Formula	Space group	Functional	Result	experiment
ScIn	P4/mmm	LDA	ρ_calc 6.40 g/cm^3; density of states at the Fermi energy 0.96 per eV per atom	-
Pd3LaB2	P6/mmm, no. 191	r2SCAN	formation energy per atom -0.4 eV atom⁻¹	-
PaInO4	R-3m, no. 166	r2SCAN	formation energy per atom -2.9 eV atom⁻¹	-
Zn2CuSr2P3	P63/mmc, no. 194	r2SCAN	conduction-band effective mass 0.56 m_0	-
B19 CdAu	Pmma, no. 51	LDA	calculated E_g 0.0 eV	-
KSbTe	Cmme	r2SCAN+rVV10, for the best-conducting or the mean polarisation	lowest plasmon resonance energy (max-conductivity or avg. polarization) 5.14 eV	-
pyrite-type RuS2	Pa-3	HSE06	calculated lowest direct bandgap 2.12 eV	smallest direct gap = 1.85 eV
hexagonal trisodium bismuthide	P63/mmc, no. 194	r2SCAN with spin-orbit coupling	signed inversion gap at the r2SCAN level (positive if normal, negative if inverted) -0.21 eV	-
1T-tantalum disulphide	-	r2SCAN+rVV10	solar absorptance α_s (flat surface) 55 %; localised surface plasmon Q factor (−ε_1/ε_2) for 633 nm light 0.12; optical reflectivity at a wavelength of 633 nm 45 %; light transmittance τ_v of a layer of thickness 10 nm under daylight illumination 58 %; polarised reflectance contrast ΔR at 633 nm 31 points; principal plasma energy ratio ħω_p,mid/ħω_p,max 1	-
Ag2HgSI2	Cmc21	r2SCAN+rVV10	conduction-band effective mass 0.28 m_0	-
CaAgBi	P63mc	r2SCAN	V/N 27 Å3/atom	-
CuGe2P3	Cc, no. 9	r2SCAN	high-frequency relative permittivity 15.69	-